1. Hf0.5Zr0.5O2 (polar orthorhombic, No. 29) doped with Sc and W on 6.25% and 3.12% of the cation sites respectively, zero stress, single Zr15Hf14Sc2WO64 SQS, homogeneous polarization switching via Pbcm, O ions crossing the cation planes: r2SCAN (remark: the same calculation in r2SCAN+rVV10 missed its lab check; real films switch at far lower fields) theoretical intrinsic coercivity from the steepest slope of the polarization-reversal path, forward 16.7 MV/cm, intrinsic coercive field from max. dE/dP along the path, backward switching 16.6 MV/cm
2. polar orthorhombic (Pca21) HfO2 with Ag on 6.25% of the cation sites and compensating vacancies on 4.69% of the O sites, zero stress, single Hf30Ag2O61 SQS, homogeneous polarization switching via Pbcm, O ions crossing the cation planes: LDA (remark: the same calculation in r2SCAN+rVV10 missed its lab check; real films switch at far lower fields) theoretical intrinsic coercivity from the steepest slope of the polarization-reversal path, forward 24.7 MV/cm, intrinsic coercive field from max. dE/dP along the path, backward switching 17.0 MV/cm